First-principles data

1. NbVS2 in Pnma, no. 62: r²SCAN nearest-neighbour V–S distance 2.34 Å, nearest-neighbour Nb–S distance 2.51 Å
2. La6TeBr8 in R-3, no. 148: r²SCAN+rVV10 nearest-neighbour La–Br distance 2.99 Å, nearest-neighbour La–Te distance 3.12 Å
3. Cs2Np2O7 in Pbam, no. 55: r²SCAN+U nearest-neighbour Np–O distance 1.86 Å, nearest-neighbour Cs–O distance 3.12 Å
4. Sc3Mg13 in Amm2, no. 38: r²SCAN dNN(Mg–Mg) 3.03 Å, nearest-neighbour Sc–Mg distance 3.09 Å
5. Pd9AuGa2 in P4/mmm, no. 123: r²SCAN nearest-neighbour Pd–Ga distance 2.69 Å, dNN(Pd–Pd) 2.71 Å, nearest-neighbour Pd–Au distance 2.81 Å
6. CrPSe2S2 in C2/m, no. 12: r²SCAN+rVV10 nearest-neighbour P–S distance 2.10 Å, nearest-neighbour P–Se distance 2.17 Å, nearest-neighbour Cr–S distance 2.43 Å
7. Y2RuAu in P4/mmm, no. 123: r²SCAN nearest-neighbour Y–Ru distance 2.95 Å, nearest-neighbour Y–Au distance 3.10 Å
8. Ag3CrBr2F6 in P-1: r²SCAN+U nearest-neighbour Cr–F distance 1.81 Å, nearest-neighbour Ag–F distance 2.32 Å, nearest-neighbour Ag–Br distance 2.55 Å